First-principles data

Compound, Space group, System, Theory, Remark, Magnetic moment [μ_B/atom]
neptunyl(VI) fluoride (NpO2F2), "R-3m, rhombohedral", -, DFT-HSE06, -, 0.2
Bi2FeF8(010) surface, "C2/m, monoclinic", 3.7 Å thick, DFT-r2SCAN, -, 0.4
scheelite-type CrErO4(001) surface, -, 5.6 Å thick, DFT-PBEsol, -, 0.5
Ti5Co3Al2, P4/mmm, "(110) surface, 6.1 Å film", BEEF-vdW, -, 0.0
AlCuCoIr, -, "(110)-oriented slab, thickness ≈ 8 Å, Ni substituted for the outermost Al", DFT-PBEsol, -, 0.6
RhCo4, I4/mmm, -, PBEsol+SOC, -, 1.4
RhCoLa2O6(11-20) surface, "R-3, rhombohedral", 8.4 Å thick, DFT-HSE06, -, 0.4
La2FeAlO6, I4/m, "(100) surface, 10.8 Å film", HISS, not the ground state, 0.5
BaCaSrFeO6, I-4, -, vdW-DF, -, 0.4
AlFe3Y2(10-10) surface, "P63/mmc, hexagonal", 13.4 Å thick, r2SCAN+rVV10, -, 1.1
AlCrTi4C2, "P-6m2, hexagonal", -, DFT-HSE06, -, 0.3
Cu3Ni(110) surface, "P4/mmm, tetragonal", 3.5 Å thick, mBEEF, -, 0.2